Calculations on nitrogen at the tellurium position in ZnCd₂Te₃ in #9 with a hydrogen-like model (on r2SCAN+rVV10's band mass) (remark: a hydrogen-like estimate) yield an acceptor level above the VBM of 0.05 eV and a deepest defect energy level (above the VBM or below the CBM, whichever is closer) of 0.05 eV.
With a hydrogen-like model (on r2SCAN+rVV10's band mass), we obtain for phosphorus at the tellurium position in ordered GeTe₀.₂₅Se₀.₇₅ in #31 (remark: a hydrogen-like estimate) an acceptor level above the VBM of 0.00 eV and a deepest defect energy level (above the VBM or below the CBM, whichever is closer) of 0.00 eV.